{"formula": "CsCuO2Rb2", "sg": "I4/mmm, No. 139", "xc": "r2SCAN+rVV10", "energy separation between the two highest valence bands [eV]": 0.00}
{"formula": "PRu2SiY", "sg": "I4mm, No. 107", "xc": "DFT (r2SCAN)", "yttrium electric field gradient (Vzz) [×10²¹ V/m²]": -6.94, "(Vxx − Vyy)/Vzz at the Y site": 0.00, "ruthenium electric field gradient (Vzz) [×10²¹ V/m²]": 2.58, "(Vxx − Vyy)/Vzz at the Ru site": 0.53, "absolute value of the nuclear quadrupole coupling constant of ruthenium [MHz]": 28.7, "highest nuclear quadrupole resonance frequency of ruthenium [MHz]": 8.20}
{"formula": "AsTa2", "sg": "Pnnm, No. 58", "xc": "DFT (r2SCAN)", "elastic modulus c44 [GPa]": 133, "elastic modulus c55 [GPa]": 110, "elastic modulus c66 [GPa]": 84.5}
{"formula": "BeCs2Se2", "sg": "Cmmm, No. 65", "xc": "r2SCAN+rVV10", "conduction-band density-of-states effective mass [m_e]": 0.82, "effective density of states for electrons at T = 300 K [cm^-3]": 1.9e+19, "gap to the next-higher conduction band [eV]": 0.08, "effective mass (holes) [m_e]": 1.5, "hole density-of-states effective mass [m_e]": 2.2, "effective density of states for holes at T = 300 K [cm^-3]": 8.3e+19}